Simulation summary

Crystal	Space group	System	Method	Remark	Result	measured
half-Heusler ScNiBi	-	-1.6% (001) biaxial strain	PBEsol	-	volume per atom 19 A^3/atom	-
CuPt-ordered Ga2PAs	R3m	-	GFN1-xTB (tight binding)	-	polycrystalline shear modulus in the Voigt-Reuss-Hill approximation 33.62 GPa; VRH Young's modulus 85.59 GPa; C11 113.8 GPa; C12 42.67 GPa; C13 33.53 GPa; C33 119.0 GPa	-
ordered Sn₀.₅Si₀.₅O₂	P3̄m1	-	MACE-MPA-0+D3(BJ) (machine-learned potential)	-	C44 1.39 GPa; Poisson's ratio from the Hill-averaged bulk and shear moduli 0.440	-
ordered ScGa₀.₅Al₀.₅O₃	P6̄m2	-3.6% equibiaxial strain in (112̄0), other strain components zero	PBEsol	doubtful	ΔE vs. the undeformed cell 43.09 meV atom⁻¹	-
Bi₂Te₂S	-	2D form	PBE	-	frequency of the lowest Γ-point optical mode (negative values denote imaginary frequencies) 33.31 cm-1	-
WSeTe	-	2D form, ε_biax = +2.4% in plane	Stillinger-Weber (force field)	without LO-TO splitting	maximum zone-center phonon frequency (no LO-TO splitting) 344 cm-1	-
ScTaH2	Pmmm	-0.75% biaxial strain in the (001) plane	PBEsol	-	N(E) within ~0.2 eV of E_F 0.370 states/eV per atom; average electron speed at the Fermi level 3.531 10⁵ m/s; ΔE vs. the undeformed cell 0.922 meV atom⁻¹; direction-averaged in-plane stress σ_ip (positive for tension) -1.705 GPa	-
InScN2	R3m	-	PBE	-	volume per atom 15 A^3/atom	-
CoZnO2	P3m1	P3m1 order with 33% unlike pairs	PBEsol	-	maximum site-projected spin moment 2.451 μ_B	-
ordered Sn₀.₁Ge₀.₇Si₀.₂	R3m	+2.25% (0001) biaxial strain	r²SCAN	-	volume per atom 24 A^3/atom	-
L10 NiFe	P4/mmm	-0.75% axial strain in the [001] direction	r²SCAN	-	N(E) within ~0.2 eV of E_F 0.627 states/eV per atom; average electron speed at the Fermi level 4.913 10⁵ m/s; near-E_F spin polarization -52.36 %; maximum site-projected spin moment 2.938 μ_B	unstrained Fe0.5Ni0.5 (alloy, Fm-3m): ordered moment 2.6 μB (for Fe, neutron diffraction and magnetometry)
ordered SnS₀.₅Se₀.₅	R3̄m	-	PBEsol	-	volume per atom 25 A^3/atom	-